Computed values

We ran hybrid DFT (HSE06) on a complex of Sc on the Zr site and Nb on the Zr site in monoclinic ZrO$_2$ (P2$_1$/c, No. 14) (charge -1, spin 1/2, about C1 symmetry, nucleus: O with 1 Nb at 2.13 Å and 3 Zr at 2.16 to 2.28 Å, 2.13 Å from the atom with the most spin) and found that its ¹⁷O HFC principal value A$_{ii}$ (lowest in magnitude) is 3.44 MHz, its intermediate-magnitude principal value of the ¹⁷O hyperfine tensor is -3.46 MHz, its largest-magnitude principal value of the ¹⁷O hyperfine tensor is 4.86 MHz and its core spin-polarisation contribution to A$_{iso}$(¹⁷O) is 0.40 MHz. We ran hybrid DFT (HSE06) on Ti on Mg's site next to a vacancy of Mg in MgO (Fm-3m) (charge +2, spin 1, about C2v symmetry, nucleus: O with 6 Mg at 2.07 to 2.13 Å, 2.96 Å from the atom with the most spin, mean of 2 alike) (remark: HSE06, which gave the structure, may spread the hole too far) and found that its ¹⁷O HFC principal value A$_{ii}$ (lowest in magnitude) is 1.50 MHz, its intermediate-magnitude principal value of the ¹⁷O hyperfine tensor is 1.57 MHz, its largest-magnitude principal value of the ¹⁷O hyperfine tensor is -4.91 MHz and its core spin-polarisation contribution to A$_{iso}$(¹⁷O) is 1.69 MHz. When Tc on Hf's site in monoclinic HfO2 (P21/c) (charge 0, spin 3/2, about C1 symmetry, nucleus: O with 1 Tc at 2.13 Å and 3 Hf at 2.15 to 2.27 Å, 2.13 Å from the atom with the most spin) is calculated with hybrid DFT (HSE06), the ¹⁷O HFC principal value A$_{ii}$ (lowest in magnitude) is -0.18 MHz, the intermediate-magnitude principal value of the ¹⁷O hyperfine tensor is -4.89 MHz, the largest-magnitude principal value of the ¹⁷O hyperfine tensor is -5.98 MHz and the core spin-polarisation contribution to A$_{iso}$(¹⁷O) is 1.50 MHz. We ran hybrid DFT (HSE06) on a complex of Y on the Al site and C on the Al site in α-Al$_2$O$_3$ (charge 0, spin 1/2, about C1 symmetry, nucleus: O with 4 Al at 1.85 to 1.98 Å, 2.5 Å from the atom with the most spin) and found that its ¹⁷O HFC principal value A$_{ii}$ (lowest in magnitude) is -7.53 MHz, its intermediate-magnitude principal value of the ¹⁷O hyperfine tensor is -7.69 MHz, its largest-magnitude principal value of the ¹⁷O hyperfine tensor is -19.6 MHz and its core spin-polarisation contribution to A$_{iso}$(¹⁷O) is 2.70 MHz. When F on O's site next to Fe on Ga's site in β-Ga2O3 (C2/m) (charge 0, spin 2, on the O site with 3 Ga at a mean 1.91 Å and the Ga site with 6 O at a mean 2.00 Å, about C1 symmetry, nucleus: O with 2 Ga at 1.80 to 1.90 Å and 1 Fe at 2.06 Å, 2.06 Å from the atom with the most spin) is calculated with hybrid DFT (HSE06), the ¹⁷O HFC principal value A$_{ii}$ (lowest in magnitude) is -8.59 MHz, the intermediate-magnitude principal value of the ¹⁷O hyperfine tensor is -10.6 MHz, the largest-magnitude principal value of the ¹⁷O hyperfine tensor is -14.9 MHz and the core spin-polarisation contribution to A$_{iso}$(¹⁷O) is 1.28 MHz. When a complex of Si on the Y site and Al on the Y site in cubic Y$_2$O$_3$ (charge 0, spin 1/2, on the Y site with 6 O at a mean 2.28 Å and the Y site with 6 O at a mean 2.28 Å, about C1 symmetry, nucleus: O with 4 Y at 2.22 to 2.30 Å, 4.18 Å from the atom with the most spin) is calculated with hybrid DFT (HSE06) (remark: this charge is never the stable one), the ¹⁷O HFC principal value A$_{ii}$ (lowest in magnitude) is -11.7 MHz, the intermediate-magnitude principal value of the ¹⁷O hyperfine tensor is -12.1 MHz, the largest-magnitude principal value of the ¹⁷O hyperfine tensor is -19.8 MHz and the core spin-polarisation contribution to A$_{iso}$(¹⁷O) is 1.57 MHz. When a complex of a Si-on-Hf antisite and Al on the Si site in hafnon (HfSiO$_4$) (charge -2, spin 1/2, about C1 symmetry, nucleus: O with 1 Si at 1.59 Å and 1 Hf at 2.07 Å, 2.75 Å from the atom with the most spin) is calculated with hybrid DFT (HSE06), the ¹⁷O HFC principal value A$_{ii}$ (lowest in magnitude) is -48.6 MHz, the intermediate-magnitude principal value of the ¹⁷O hyperfine tensor is -48.8 MHz, the largest-magnitude principal value of the ¹⁷O hyperfine tensor is -62.0 MHz and the core spin-polarisation contribution to A$_{iso}$(¹⁷O) is 2.63 MHz. We ran hybrid DFT (HSE06) on Ag on Zn's site next to F on O's site in wurtzite ZnO (P63mc) (charge +1, spin 1/2, about Cs symmetry, nucleus: O with 3 Zn at 1.98 to 1.99 Å and 1 Ag at 2.14 Å, 2.14 Å from the atom with the most spin) and found that its ¹⁷O HFC principal value A$_{ii}$ (lowest in magnitude) is -15.5 MHz, its intermediate-magnitude principal value of the ¹⁷O hyperfine tensor is -15.6 MHz, its largest-magnitude principal value of the ¹⁷O hyperfine tensor is -133 MHz and its core spin-polarisation contribution to A$_{iso}$(¹⁷O) is 33.6 MHz. When a complex of F on the O site and F on the O site in quartz-type GeO$_2$ (charge +1, spin 1/2, about C1 symmetry, nucleus: O with 3 Ge at 1.82 to 2.08 Å, 2.08 Å from the atom with the most spin) is calculated with hybrid DFT (HSE06) (remark: this charge is never the stable one), the ¹⁷O HFC principal value A$_{ii}$ (lowest in magnitude) is -104 MHz, the intermediate-magnitude principal value of the ¹⁷O hyperfine tensor is -105 MHz, the largest-magnitude principal value of the ¹⁷O hyperfine tensor is -144 MHz and the core spin-polarisation contribution to A$_{iso}$(¹⁷O) is 8.86 MHz. When a complex of Ta on the Hf site and N on the O site in HfZrO$_4$ (Pc, No. 7) (polar orthorhombic phase, Hf and Zr in alternate (001) planes, charge +1, spin 1/2, on the O site with 2 Hf and 1 Zr at a mean 2.11 Å, about C1 symmetry, nucleus: O with 1 Ta at 2.15 Å, 2 Zr at 2.17 to 2.31 Å, 1 Hf at 2.18 Å and 1 O at 2.46 Å, 2.63 Å from the atom with the most spin) is calculated with hybrid DFT (HSE06) (remark: this charge is never the stable one), the ¹⁷O HFC principal value A$_{ii}$ (lowest in magnitude) is -11.4 MHz, the intermediate-magnitude principal value of the ¹⁷O hyperfine tensor is -11.6 MHz, the largest-magnitude principal value of the ¹⁷O hyperfine tensor is -34.1 MHz and the core spin-polarisation contribution to A$_{iso}$(¹⁷O) is 5.91 MHz. When a complex of Zr on the Si site and Hf on the Si site in alpha-quartz SiO$_2$ (charge +1, spin 1/2, about C1 symmetry, nucleus: O with 1 Si at 1.62 Å and 1 Zr at 1.93 Å, 2.48 Å from the atom with the most spin) is calculated with hybrid DFT (HSE06), the ¹⁷O HFC principal value A$_{ii}$ (lowest in magnitude) is -7.24 MHz, the intermediate-magnitude principal value of the ¹⁷O hyperfine tensor is -7.75 MHz, the largest-magnitude principal value of the ¹⁷O hyperfine tensor is -41.8 MHz and the core spin-polarisation contribution to A$_{iso}$(¹⁷O) is 9.28 MHz. We ran hybrid DFT (HSE06) on a complex of Mg on the Ti site and Mg on the Ti site in rutile TiO$_2$ (P4$_2$/mnm, No. 136) (charge -1, spin 1/2, about C1 symmetry, nucleus: O with 3 Ti at 1.90 to 2.01 Å, 2.53 Å from the atom with the most spin) (remark: this charge is never the stable one) and found that its ¹⁷O HFC principal value A$_{ii}$ (lowest in magnitude) is -0.60 MHz, its intermediate-magnitude principal value of the ¹⁷O hyperfine tensor is -0.73 MHz, its largest-magnitude principal value of the ¹⁷O hyperfine tensor is -7.18 MHz and its core spin-polarisation contribution to A$_{iso}$(¹⁷O) is 1.55 MHz.